Calculated properties

1. RuAl [No. 221], stretched along [111], otherwise unconstrained: r2SCAN (remark: run without spin, though a magnetic state lies lower at the highest stress; past the first instability in r2SCAN) length of the most stretched Ru–Al bond at 30% tensile strain 3.356 Å